Calculated properties

Within r²SCAN ΔSCF, an In atom (neighbours O at 2.15, 2.16, 2.16 and 2.23 Å; H at 1.68 Å; nearest metal Ga at 2.87 Å; 1.68 Å from the defect) at an O vacancy holding one H (charge -1; as H on metal; the missing O was bonded to 1 In and 2 Ga; nearest metals Ga at 1.4 Å, Ga at 1.6 Å, In at 2.4 Å, Ga at 2.9 Å and Ga at 3.4 Å) in amorphous InGaO_x (In/Ga = 1/5) (remark: not checked against measurements; a learned potential made the glass; metals trap two of the electrons, and in HSE06 such forms are almost never as stable as charge +1; without the cell's charged background, about 0.2 eV higher per unit of positive charge) is found to have an indium 3d core-level binding energy minus its mean value in the film without defects of -0.38 eV.